First-principles data

mBEEF gives LaNiO2 in P4/mmm (remark: doubtful) a volume of 13.1 Å^3/atom. HSE06 hybrid DFT predicts that Ba2SrCaS4 in P2/m has a volume of 29.0 Å^3/atom. r2SCAN meta-GGA predicts that orthorhombic InMoN2 in Pmm2 has a volume of 14.3 Å^3/atom. r2SCAN meta-GGA gives TlPbI2Br in Pmmm (at 1.5 GPa) a volume of 40.0 Å^3/atom. DFT (PBEsol) gives tetragonal AuLi8 in I4/mmm a volume of 17.8 Å^3/atom. MACE-MPA-0+D3(BJ) (machine-learned potential) predicts that orthorhombic ClH3Sn in Cmc21 (at 1 GPa) (remark: doubtful: it relaxed to a cell whose proportions differ from the given one's by over 8%) has a volume of 16.4 Å^3/atom. PET-OMat-S (machine-learned potential) predicts that CuTiN2 in Pnma has a volume of 11.1 Å^3/atom. r2SCAN meta-GGA gives rhombohedral C3NTa6 in R3 a volume of 12.7 Å^3/atom.